First-principles data

When a platinum atom occupying a zirconium lattice site in monoclinic ZrO<sub>2</sub> (charge +1, spin 1/2, about C1 symmetry, nucleus: O with 1 Pt at 1.93 Å and 2 Zr at 2.34 to 2.38 Å, with the most spin) is calculated with r2SCAN on HSE06 geometries, the quadrupole coupling eQVzz/h of ¹⁷O is 8.54 MHz and the net spin on the atom (in its Voronoi cell) is 0.488 electrons. We ran r2SCAN on HSE06 geometries on the complex formed by a fluorine atom occupying an oxygen lattice site and a titanium atom occupying a magnesium lattice site in Mg1 O1 (Fm-3m) (charge 0, spin 3/2, about Cs symmetry, nucleus: O with 6 Mg at 2.10 to 2.13 Å, 3.58 Å from the atom with the most spin, mean of 2 alike) and found that its quadrupole coupling eQVzz/h of ¹⁷O is 0.40 MHz and its net spin on the atom (in its Voronoi cell) is 0.011 electrons.